DFT results

the reaction SiF2I* → SiFI* + F* on Ni-terminated δ-Ni2Si(100) (axes b < a < c) by RPBE//rev-vdW-DF2 (remark: a bond is so stretched that an adsorbate may be little more than its pieces) → Ea from the adsorbed reactant 1.25 eV
the reaction SiF2N(CH3)2* → N(CH3)2* + SiF2* on Si-terminated C54-TiSi2(111) by optB88-vdW//rev-vdW-DF2 (remark: the same calculation in rev-vdW-DF2 missed its lab check) → Ea from the adsorbed reactant 0.83 eV
the reaction SiCl2I* → SiCl2* + I* on Si-terminated TiSi(210) (axes b < c < a) by r2SCAN+rVV10//rev-vdW-DF2 (remark: the same calculation in rev-vdW-DF2 missed its lab check) → Ea from the adsorbed reactant 0.07 eV
H transfer to the surface, SiHOC(CH3)(CHC(CH3)(O))* → SiOC(CH3)(CHC(CH3)(O))* + H*, on Rh(211) by optB88-vdW//rev-vdW-DF2 (remark: the same calculation in rev-vdW-DF2 missed its lab check; a bond is so stretched that an adsorbate may be little more than its pieces) → Ea from the adsorbed reactant 0.00 eV
MoSi2(10-11) surface reaction CH3CHCH* → CH3CCH* + H* (hexagonal crystal structure, Si-terminated slab) by optB88-vdW//rev-vdW-DF2 (remark: the same calculation in rev-vdW-DF2 missed its lab check) → Ea from the adsorbed reactant 0.80 eV
cleavage of chlorine from surface-bound Nb(CH3)3Cl, with Nb(CH3)3 and Cl both staying adsorbed, on NbSi2(10-12) terminated by silicon by RPBE//rev-vdW-DF2 (remark: the barrier may be far too high, as the path may not begin at the reactant's lowest pose) → Ea from the adsorbed reactant 0.54 eV
surface reaction CCHCHCC_ads → CHCHC_ads + C2_ads on RuAl(100), Al termination by rev-vdW-DF2 (remark: this method missed its lab check) → Ea from the adsorbed reactant 1.06 eV
the reaction HCl* → Cl* + H* on Al/Ni-terminated NiAl(110) by optB88-vdW//rev-vdW-DF2 (remark: the same calculation in rev-vdW-DF2 missed its lab check) → Ea from the adsorbed reactant 0.19 eV, transition-state energy referenced to the vapor-phase reactant -0.08 eV
cyclo[CH(SiH)CHCHCHCH]* ⟶ cyclo[CH(Si)CHCHCHCH]* + H* on Mo3Si(110) with Si termination by RPBE//rev-vdW-DF2 (remark: the top lies below the separated reactants or products) → Ea from the adsorbed reactant 0.22 eV
elementary step HI* → H* + I* on the Si-terminated (011) facet of PtSi (indexed in the cell with b < a < c) by r2SCAN+rVV10//rev-vdW-DF2 (remark: the same calculation in rev-vdW-DF2 missed its lab check; the saddle is mainly another motion than the bond's breaking) → Ea from the adsorbed reactant 0.00 eV, transition-state energy referenced to the vapor-phase reactant -0.31 eV
bond-breaking step that turns adsorbed SiFCH3 into adsorbed SiCH3 plus fluorine adatom on Ni/Si-terminated NiSi(111) by RPBE//rev-vdW-DF2 → Ea from the adsorbed reactant 0.69 eV
breakdown of SiH3SiH2 already adsorbed on Co/Si-terminated CoSi(100) into SiH3* and SiH2* by optB88-vdW//rev-vdW-DF2 (remark: the same calculation in rev-vdW-DF2 missed its lab check; the saddle has no imaginary mode on a rigid slab) → Ea from the adsorbed reactant 0.35 eV
PF* → F* + P* on Al/Co-terminated CoAl(110) by RPBE//rev-vdW-DF2 (remark: the saddle is mainly another motion than the bond's breaking) → Ea from the adsorbed reactant 0.17 eV
reaction HI* → H* + I* on Al-terminated θ-CuAl2(001) precovered with 10.9 F per nm², periodic surface cell of 1.46 square nanometres by rev-vdW-DF2 (remark: this method missed its lab check on clean surfaces' barriers; the surface itself rearranges; the layer rearranges into a lower form than its reference; the layer has a lower arrangement that the search missed; counts from the reactant's rearranged layer; the top may be too high, as its layer is in a higher form than the reactant's; the search may have missed a lower arrangement of the layer; may include a further rebuilding of the surface; only an estimate, as no saddle converged; the top lies below the separated reactants or products) → Ea from the adsorbed reactant -0.03 eV
H transfer to the surface, SiH2OC(CH3)(CHC(CH3)(O))* → SiHOC(CH3)(CHC(CH3)(O))* + H*, on Mo(110) by optB88-vdW//rev-vdW-DF2 (remark: the same calculation in rev-vdW-DF2 missed its lab check) → Ea from the adsorbed reactant 0.17 eV
the reaction Ta(N(CH3)2)2* → Ta(CH3NCH2)(N(CH3)2)* + H* on Si-terminated TaSi2(10-12) by r2SCAN+rVV10//rev-vdW-DF2 (remark: the same calculation in rev-vdW-DF2 missed its lab check; the barrier may be too low, as DFT didn't follow the whole path) → Ea from the adsorbed reactant 1.26 eV
elementary step Si(CH3)2(OH)* + * → Si(CH3)(OH)* + CH3* on Ru(0001) by RPBE//rev-vdW-DF2 → Ea from the adsorbed reactant 0.33 eV
O3(ads) → O2(ads) + O(ads) on the Pt(111) surface by rev-vdW-DF2 (remark: this method missed its lab check; it probably has a faster way to split) → Ea from the adsorbed reactant 0.07 eV, transition-state energy referenced to the vapor-phase reactant -1.79 eV
CH2CH(ads) → CH2(ads) + CH(ads) on Si-terminated t-WSi2(112) by r2SCAN+rVV10//rev-vdW-DF2 (remark: the same calculation in rev-vdW-DF2 missed its lab check; the surface itself rearranges) → Ea from the adsorbed reactant 0.79 eV
elementary step SiH2CH3* + * → CH3* + SiH2* on Cu(111) by RPBE//rev-vdW-DF2 → Ea from the adsorbed reactant 1.55 eV
the reaction CH2CC* → CH2C* + C* on Mo/N-terminated β-Mo2N(001) by rev-vdW-DF2 (remark: this method missed its lab check; the program warned about an electronic state) → Ea from the adsorbed reactant 1.71 eV
the reaction CH2* → CH* + H* on Ir(111) precovered with 3.9 C per nm², 1.03 nm² cell by RPBE//rev-vdW-DF2 (remark: an adsorbed state may be short-lived; the search may have missed a lower arrangement of the layer) → Ea from the adsorbed reactant 0.12 eV
Ir(CH2CHCH2)(CO)* → Ir(CH2CHCH2)* + CO* on Si-terminated IrSi(011) (lattice parameters b < a < c) by rev-vdW-DF2 (remark: this method missed its lab check; the barrier may be too low, as DFT didn't follow the whole path) → Ea from the adsorbed reactant 0.84 eV
the reaction ring-C6* → chain-C6* on Si-terminated CoSi2(111), chain-C6: a chain of bare carbon atoms, ring-C6: a ring of bare carbon atoms by optB88-vdW//rev-vdW-DF2 (remark: the same calculation in rev-vdW-DF2 missed its lab check) → Ea from the adsorbed reactant 0.55 eV